First-principles data

When the (11-20) CoSb2O6 surface (P-31m, No. 162) (10.4 Å thick film) is calculated with HSE06 (remark: not the ground state), the VBM depth below vacuum is 7.5 eV.

We ran HSE06 on Hg2Zn6S5Se3 (R3m, No. 160) and found that its theoretical maximum bandgap in the neighbourhood of the Fermi energy is 0.807 eV and its theoretical E_gap (HOMO-LUMO) is 0.807 eV.

When neutral interstitial nitrogen in CaZn4Al2 (I4/mmm, No. 139) (28-atom cell, μ_i = μ_i(pure element)) is calculated with r2SCAN, the defect formation energy is -0.6 eV.

When Lu3CuO6 (P-1, No. 2) is calculated with PBEsol, the heat of formation is -2.8 eV/atom.

We ran PBEsol on Ni7PdAu6Al2 (C2) (remark: doubtful: the average over energy may be far from the value at the Fermi level itself, and can even change the other way) and found that its DOS within ~0.4 eV of E_F is 0.809 states/eV per atom.

When a vanadium substitutional on hafnium in La2Hf3O9 (I23, No. 197) (1 of 6 replaced) is calculated with vdW-DF-cx (remark: doubtful: it includes the strain energy of another functional's geometry), the energy of substitution is 3.1 eV.

We ran r2SCAN on a neutral gallium monovacancy in Cr3GaC (Cmcm, No. 63) (30-site supercell) (remark: doubtful) and found that its DOS within ~0.4 eV of E_F is 0.770 states/eV per atom, its spin polarization near E_F is 15.92 %, its net spin magnetisation per cell is 10.06 μ_B and its maximum atom-resolved spin moment is 2.378 μ_B.

When Zr2V2CuAg3Ga8 (Fmm2, No. 42) is calculated with PBEsol, the heat of formation is -0.2 eV/atom.

When SrSn2Te3 (Immm, No. 71) is calculated with BEEF-vdW, the conduction-band effective mass is 0.14 m0.

When the (100) SrZnO2 surface (Pna21, No. 33) (9.4 Å thick film) is calculated with r2SCAN, the EA is 1.4 eV.

When the (100) surface of Rh3Al (I4/mmm) (5.7 Å film) is calculated with LDA, the theoretical bandgap is 0.0 eV.

We ran r2SCAN on Ca2MgPt4Al3 (P-4m2, No. 115) and found that its DOS within ~0.4 eV of E_F is 0.400 states/eV per atom.

We ran r2SCAN+rVV10 on a neutral Te-on-Bi antisite in Bi2Sb2Se3Te3 (C2/m) (30-atom cell) and found that its theoretical E_gap (HOMO-LUMO) is 0.000 eV.

We ran HSE06+D3(BJ) on an iodine substitutional on sulfur (site 4 of 4) in 6R-TaS2 (1 of 16 replaced) (remark: doubtful: this method may have relaxed the cell to another structure than the given one) and found that its energy of substitution is 1.0 eV.

When the (110) Sc5RhPd4 surface (P4/mmm, No. 123) (9.2 Å thick film) is calculated with r2SCAN, the surface energy is 1.3 J/m2.

We ran r2SCAN on the (10-10) Zr3PdAu2Zn3 surface (P-62m, No. 189) (12.9 Å thick film) and found that its DOS within ~0.2 eV of E_F is 0.791 states/eV per atom.